crystal  symmetry  case  theory  largest screened d-shell local moment in the paramagnetic phase [μB]  largest instantaneous d-shell magnetic moment [μB]  mass enhancement factor
WMn$_{2}$Pt  P4/mmm, no. 123  +1.6% [110] uniaxial strain  PBEsol+DMFT  1.081  2.247  2.358